Computed values

Te$_2$S$_6$ (space group P2$_1$/c), light: 450, lifetime: 1, gap: HSE06, bands: semilocal | a photovoltaic cell's simulation (drift-diffusion, with HSE06's gap and AMSET on r²SCAN's bands) | optical-to-electrical conversion efficiency under 450 nm laser irradiation 50.7 % | open-circuit voltage under 450 nm laser illumination 1.64 V | short-circuit current per unit incident power under 450 nm laser illumination 360 mA/W | fill factor (FF) under a 450 nm laser 86 %
LiCuAl$_2$Te$_4$ (space group I-4), light: 450, lifetime: 1, gap: HSE06, bands: semilocal | a photovoltaic cell's simulation (drift-diffusion, with HSE06's gap and AMSET on r²SCAN's bands) | optical-to-electrical conversion efficiency under 450 nm laser irradiation 61.0 % | open-circuit voltage under 450 nm laser illumination 1.96 V | short-circuit current per unit incident power under 450 nm laser illumination 359 mA/W | fill factor (FF) under a 450 nm laser 87 %
MgZn$_3$Se$_4$ (space group Pmn2$_1$) | a photovoltaic cell's simulation (drift-diffusion, with HSE06's gap and AMSET on r²SCAN's bands) | optical-to-electrical conversion efficiency under 450 nm laser irradiation 64.0 % | fill factor (FF) under a 450 nm laser 84 % | short-circuit current per unit incident power under 450 nm laser illumination 354 mA/W | open-circuit voltage under 450 nm laser illumination 2.15 V
Pb$_5$SnO$_8$ (space group P2/m), light: 450, lifetime: 1, gap: HSE06, bands: semilocal | a photovoltaic cell's simulation (drift-diffusion, with HSE06's gap and AMSET on r²SCAN's bands) | optical-to-electrical conversion efficiency under 450 nm laser irradiation 55.0 % | open-circuit voltage under 450 nm laser illumination 1.89 V | short-circuit current per unit incident power under 450 nm laser illumination 351 mA/W | fill factor (FF) under a 450 nm laser 83 %
Ca2AsI (space group R-3m), light: 450, lifetime: 1, gap: G0W0, bands: semilocal | a photovoltaic cell's simulation (drift-diffusion, with G0W0's gap and AMSET on r²SCAN's bands) | optical-to-electrical conversion efficiency under 450 nm laser irradiation 0.00 %